Q: What does PBEsol + Kubo-Greenwood give for randomly placed Ge atoms on Ir sites in Ir in #225 (c = 2.9/100 per lattice site, no phonons, direction-averaged)?
A: The residual resistivity ρ_0 is 12.4 micro-ohm cm and the residual electrical resistivity normalized by defect concentration is 4.3 μΩ cm per % of sites.

Task: estimate the r2SCAN + Kubo-Greenwood on PBEsol geometries result for randomly placed Al vacancies in Al3Y in P63/mmc (6.2 per 100 lattice sites, or 8% of the Al sites, atoms at rest, averaged over directions).
Answer: residual resistivity ρ_0 89.1 micro-ohm cm and residual electrical resistivity normalized by defect concentration 14 μΩ cm per % of sites

Task: estimate the LDA + Kubo-Greenwood on PBEsol geometries result for randomly placed V atoms on Ni sites in NiSi in #62 (defect concentration 12.0 per 100 sites overall, 24% on the Ni sublattice, FM starting configuration, frozen lattice, orientationally averaged, 1/ρ = 1/ρ_↑ + 1/ρ_↓) (remark: spin mixing could raise it; a cell changed shape, which a film might not allow).
Answer: residual resistivity ρ_0 203 micro-ohm cm and residual electrical resistivity normalized by defect concentration 17 μΩ cm per % of sites

Q: What does r2SCAN + Kubo-Greenwood on PBEsol geometries give for randomly placed Hf atoms on Al sites in Al in #225 (c = 12.0/100 per lattice site, no phonons, direction-averaged)?
A: The residual resistivity ρ_0 is 62.1 micro-ohm cm and the residual electrical resistivity normalized by defect concentration is 5.2 μΩ cm per % of sites.

Q: What does PBEsol + Kubo-Greenwood give for randomly placed Br atoms on Ta sites in Ta in Im-3m (6.0 per 100 lattice sites, atoms at rest, averaged over directions)?
A: The residual resistivity ρ_0 is 43.6 micro-ohm cm and the residual electrical resistivity normalized by defect concentration is 7.3 μΩ cm per % of sites.

Task: estimate the LDA + Kubo-Greenwood on PBEsol geometries result for randomly placed Sb atoms on W sites in W in Im-3m (12.0 per 100 lattice sites, atoms at rest, averaged over directions) (remark: spin-orbit coupling, which is left out, would probably raise it).
Answer: residual resistivity ρ_0 112 micro-ohm cm and residual electrical resistivity normalized by defect concentration 9.3 μΩ cm per % of sites

Task: estimate the r2SCAN + Kubo-Greenwood on PBEsol geometries result for randomly placed Zn atoms on Al sites in CuAl2 in #140 (c = 6.2/100 per lattice site, or 9% relative to Al sites only, static ions, directional average) (remark: may be somewhat high, as the method gives the perfect crystal a resistivity too).
Answer: residual resistivity ρ_0 4.2 micro-ohm cm and residual electrical resistivity normalized by defect concentration 0.68 μΩ cm per % of sites

Q: What does PBEsol + Kubo-Greenwood give for randomly placed Ga atoms on Al sites in Al3Sc in #221 (c = 5.8/100 per lattice site, or 8% relative to Al sites only, static ions, directional average) (remark: the extrapolation to zero broadening is over 20% unsure; may be somewhat high, as the method gives the perfect crystal a resistivity too)?
A: The residual resistivity ρ_0 is 1.6 micro-ohm cm and the residual electrical resistivity normalized by defect concentration is 0.28 μΩ cm per % of sites.

Task: estimate the PBEsol + Kubo-Greenwood result for a-Ru36Al54C10 (quenched from the liquid, stationary atoms) (remark: the same calculation in r2SCAN missed its lab check on glasses; the true value may be far higher, owing to localization; some light atoms bonded to each other; not fully relaxed; a learned potential made the glass).
Answer: residual resistivity 376 micro-ohm cm

Q: What does r2SCAN + Kubo-Greenwood on PBEsol geometries give for randomly placed Zn atoms on Ru sites in RuAl in #221 (c = 2.8/100 per lattice site, or 6% relative to Ru sites only, static ions, directional average)?
A: The residual resistivity ρ_0 is 16.8 micro-ohm cm and the residual electrical resistivity normalized by defect concentration is 5.9 μΩ cm per % of sites.

Task: estimate the LDA + Kubo-Greenwood on PBEsol geometries result for randomly placed S atoms on Ru sites in Ru in P63/mmc (6.2 per 100 lattice sites, atoms at rest, averaged over directions).
Answer: residual resistivity ρ_0 48.5 micro-ohm cm and residual electrical resistivity normalized by defect concentration 7.8 μΩ cm per % of sites

Task: estimate the PBEsol + Kubo-Greenwood result for randomly placed W atoms on Rh sites in RhAl in #221 (c = 6.1/100 per lattice site, or 12% relative to Rh sites only, static ions, directional average).
Answer: residual resistivity ρ_0 135 micro-ohm cm and residual electrical resistivity normalized by defect concentration 22 μΩ cm per % of sites

Q: What does r2SCAN + Kubo-Greenwood on PBEsol geometries give for randomly placed Ar atoms on Al sites in NiAl in #221 (c = 6.1/100 per lattice site, or 12% relative to Al sites only, static ions, directional average) (remark: the lattice partly rebuilt itself on relaxing; a cell changed shape, which a film might not allow)?
A: The residual resistivity ρ_0 is 75.7 micro-ohm cm and the residual electrical resistivity normalized by defect concentration is 12 μΩ cm per % of sites.

Q: What does r2SCAN + Kubo-Greenwood on PBEsol geometries give for randomly placed Sb atoms on Si sites in TiSi2 in #70 (c = 2.9/100 per lattice site, or 4% relative to Si sites only, static ions, directional average) (remark: the extrapolation to zero broadening is over 20% unsure; may be somewhat high, as the method gives the perfect crystal a resistivity too)?
A: The residual resistivity ρ_0 is 4.6 micro-ohm cm and the residual electrical resistivity normalized by defect concentration is 1.6 μΩ cm per % of sites.

Q: What does PBEsol + Kubo-Greenwood give for a-Co35Mo65 (melt-quench structure, FM start, frozen ions, spin-up and spin-down conductivities added) (remark: this method missed its lab check on glasses; spin mixing could raise it; a learned potential made the glass)?
A: The residual resistivity is 103 micro-ohm cm.

Task: estimate the PBEsol + Kubo-Greenwood result for randomly placed Ge atoms on Cu sites in Cu in Fm-3m (5.8 per 100 lattice sites, atoms at rest, averaged over directions).
Answer: residual resistivity ρ_0 14.3 micro-ohm cm and residual electrical resistivity normalized by defect concentration 2.5 μΩ cm per % of sites

Task: estimate the r2SCAN + Kubo-Greenwood on PBEsol geometries result for randomly placed Cr vacancies in Cr3Si in Pm-3n (6.2 per 100 lattice sites, or 8% of the Cr sites, begun with parallel moments, atoms at rest, averaged over directions, two spin channels in parallel) (remark: spin mixing could raise it; from only one cell; some moments ended antiparallel, which may not be the lowest order; this functional tends to overestimate metals' moments).
Answer: residual resistivity ρ_0 116 micro-ohm cm and residual electrical resistivity normalized by defect concentration 19 μΩ cm per % of sites

Task: estimate the r2SCAN + Kubo-Greenwood on PBEsol geometries result for randomly placed interstitial O atoms in TiSi in Pnma (12.0 per 100 lattice sites, atoms at rest, averaged over directions) (remark: not checked against measurements; may be somewhat high, as the method gives the perfect crystal a resistivity too; the host has few or slow carriers, so it may be off severalfold; a cell changed shape, which a film might not allow).
Answer: residual resistivity ρ_0 209 micro-ohm cm and residual electrical resistivity normalized by defect concentration 17 μΩ cm per % of sites

Task: estimate the PBEsol + Kubo-Greenwood result for randomly placed Ta atoms on W sites in WC in #187 (c = 2.9/100 per lattice site, or 6% relative to W sites only, static ions, directional average) (remark: the extrapolation to zero broadening is over 20% unsure).
Answer: residual resistivity ρ_0 8.3 micro-ohm cm and residual electrical resistivity normalized by defect concentration 2.8 μΩ cm per % of sites